gaseous P(OH)2 was studied in ωB97M-V//PBE0-D3(BJ), where its ground-state spin multiplicity equals 2. gaseous TaCl2(OH)⁻ (anion of: dichloro(hydroxo)tantalum) was studied in ωB97M-V//ωB97X-D3(BJ), where its ground-state spin multiplicity equals 2. gaseous V(iPr)Cl3⁻ (anion of: trichloro(isopropyl)vanadium) was studied in ωB97M-V//ωB97X-D3(BJ), where its ground-state spin multiplicity equals 3. Within ωB97M-V//ωB97X-D3(BJ), gaseous NiO⁺ (cation of: nickel monoxide) is found to have a ground-state spin multiplicity of 4. Within ωB97M-V//ωB97X-D3(BJ), gaseous Cu(O2CH) (name: (formato)copper) is found to have a ground-state spin multiplicity of 1. Within ωB97M-V//ωB97X-D3(BJ), gaseous Nb(NMe2)3⁻ (anion of: tris(dimethylamido)niobium) (remark: a ground state's spin is unsure) is found to have a ground-state spin multiplicity of 4. gaseous ZrBr3⁺ (cation of: zirconium tribromide) was studied in ωB97M-V//ωB97X-D3(BJ), where its ground-state spin multiplicity equals 1. gaseous MoClBr2⁺ (cation of: dibromochloromolybdenum) was studied in ωB97M-V//ωB97X-D3(BJ), where its ground-state spin multiplicity equals 3.